Sn$_{2}$Ge$_{6}$Se$_{6}$TeS [Imm2]
functional: r²SCAN
remark: doubtful: the cell and its end members may not have kept one structure
mixing energy relative to SnGe$_{3}$Se$_{3}$Te and SnGe$_{3}$Se$_{3}$S in the Amm2 structure: 4.303 meV atom⁻¹